| crystal | space group | case | method | remark | calculated band gap [eV] | measured |
|---|---|---|---|---|---|---|
| LiAgS | Cmme | - | DSH | - | 3.39 | - |
| dihafnium silicide (Hf2Si) | I4/mcm | uniaxial strain ε = -2% along [110] | r²SCAN+SOC | - | 0.00 | - |
| Ca2AgMg | Amm2 | - | MS-PBEl | - | 0.00 | - |
| InGa2SbAs2 | Imm2 | - | TASK | - | 0.46 | - |
| Na3HF2 | Immm | uniaxial strain ε = +1.6% along [001] | evGW0@r²SCAN | - | 8.63 | - |
| TiTaNbRu3 | P3m1 | - | HSE06 hybrid DFT | - | 0.00 | - |
| CaPdRhGe2 | I-4m2 | - | LAK | - | 0.00 | - |
| ordered Al0.5Ga1.5SiO5 | Pnn2 | - | HISS | - | 6.78 | - |
| ordered Mg0.25Cd0.75Se0.25S0.75 | Amm2 | - | MN15 | - | 3.41 | - |
| Hg3BiClI2 | Pm | - | PBEsol+SOC | doubtful: so small a gap may close between the k-points | 0.08 | - |
| BaCaMgTe3 | Cmcm | (100) plane strained biaxially by +1.5% | r2SCAN meta-GGA | - | 2.00 | - |
| As2S3 | Pnma | on the lattice of Sb2S3 | r²SCAN+D4 | - | 0.84 | unstrained As2S3 (amorphous): optical gap 2.35 eV |
| ordered In0.6Al0.4As0.6Sb0.4 | R3m | - | HSE06 hybrid DFT | - | 0.20 | - |
| Hf5TiS6 | P-62m | (0001) plane strained biaxially by -1% | DFT-LDA | - | 0.00 | - |
| ordered BeTe0.25Se0.75 | Amm2 | - | r2SCAN meta-GGA | - | 2.71 | - |
| RbCdSbBr3Cl3 | P1 | - | r2SCAN meta-GGA | - | 3.44 | - |